Calculated properties

When a (1 0 0) slab of Mg4AgCu (I422) (9.7 Å thick) is calculated with HISS, the calculated bandgap is 0.00 eV.
When a (0 0 1) slab of Ti2Te3 (C2/m) (17.3 Å thick) is calculated with r2SCAN+SOC, the conduction band minimum below the vacuum level is 4.39 eV.
We ran WC on a neutral nitrogen interstitial (N_i) in HfTi5Nb2N8 (I4/mmm) (32-atom supercell, elemental reference states) (remark: doubtful: it includes the strain energy of another functional's geometry) and found that its formation enthalpy is 2.85 eV.
We ran LDA on a neutral carbon-site vacancy (VC) in Si4C (C2) (40-atom supercell) and found that its calculated ε(lowest unoccupied) − ε(highest occupied) is 0.000 eV.
We ran r²SCAN on a neutral Y-on-Mg antisite in MgLa2YO (P4/mmm) (40-atom cell) and found that its mean density of states in a window of roughly ±0.4 eV centred on E_F is 0.804 states/eV per atom.
We ran mBEEF on Nb2CoSi2 (Immm) and found that its volume is 13.7 Å3/atom.
We ran r²SCAN on a neutral scandium antisite on the iridium site (ScIr) in Sc3IrO7 (C2221) (44-atom supercell) (remark: not the ground state) and found that its mean radial shift ⟨Δr⟩ of the defect's first neighbours (negative if inward) is 0.106 Å and its maximum displacement of a host atom from its unrelaxed position is 0.207 Å.
We ran PBEsol on a (0 0 1) slab of GaAl2PAs2 (Immm) (22.7 Å thick) and found that its E_surf is 0.80 J/m2.
We ran PBEsol on substitutional manganese on the iron site (MnFe) in NbFeRh6 (P4/mmm) (1-in-4 replacement) and found that its mean density of states in a window of roughly ±0.4 eV centred on E_F is 0.876 states/eV per atom, its spin polarisation near the Fermi level is 14.58 %, its total magnetic moment per cell is 13.88 Bohr magnetons and its maximum local spin moment is 3.226 Bohr magnetons.
When the (11-20) surface of Ag2CuAl2 (R3m) (4.3 Å film) is calculated with r2SCAN+rVV10, the WF is 4.25 eV.
We ran r2SCAN+rVV10 on IrCo2Ni (P-6m2) (remark: doubtful: it includes the strain energy of another functional's geometry) and found that its E_form is 0.05 eV/atom.
We ran PBEsol on a neutral tellurium-site vacancy (VTe) in Rb2KTeH (P4/mmm) (40-atom supercell, elemental reference states) and found that its formation enthalpy is 3.93 eV.
When Mo2Se3Te (C2/m) is calculated with HSE06+D3, the volume is 21.3 Å3/atom.
When substitutional indium on the aluminum site (InAl) (site 7 of 8) in Al8PAs3Sb4 (Pm) (1-in-16 replacement) is calculated with optB86b-vdW (remark: doubtful: it includes the strain energy of another functional's geometry), the substitution energy is 0.56 eV.
When a (0001) slab of D024 ZrPt3 (16.2 Å thick) is calculated with r2SCAN+D3(BJ)+SOC (remark: doubtful: it includes the strain energy of another functional's geometry), the E_surf is 2.52 J/m2.
We ran LDA on a (0 1 0) slab of CsS3 (P-1) (9.1 Å thick) and found that its conduction band minimum below the vacuum level is 2.61 eV.
When a neutral Ta-on-Ti antisite in ZrTiTa2N4 (Pmm2) (32-atom cell, from the pure elements) is calculated with HSE06 (remark: doubtful: it includes the strain energy of another functional's geometry), the formation enthalpy is 1.07 eV.
When Cu2ZnO3 (Pmmn) is calculated with WC (remark: doubtful: it includes the strain energy of another functional's geometry), the E_form is -0.84 eV/atom.
When a 2D sheet of Sn2ZnO3 (Pmn21) (1L) is calculated with HSE12, the calculated lowest direct bandgap is 3.265 eV.
We ran HSE12s on a (10-10) slab of CoPt2Ni3 (P-3m1) (9.1 Å thick) and found that its WF is 4.67 eV.
When a sheet of HfZr2S3Se3 (R3) (2 layers) is calculated with r2SCAN+D3(BJ), the hole eff. mass (directional harmonic avg.) is 0.235 m_0.
When substitutional vanadium on the gallium site in delafossite CuGaO2 (25% V-doped) is calculated with PBEsol+U, the total magnetic moment per cell is 2 Bohr magnetons and the maximum local spin moment is 1.866 Bohr magnetons.
We ran HSE06 on V5Ga3 (Fmmm) and found that its mean density of states in a window of roughly ±0.4 eV centred on E_F is 0.438 states/eV per atom.
We ran PET-OMat-S (machine-learned potential) on substitutional indium on the silicon site (InSi) in Ca2Pt6Si3 (P31m) (1-in-9 replacement) and found that its substitution energy is 1.40 eV.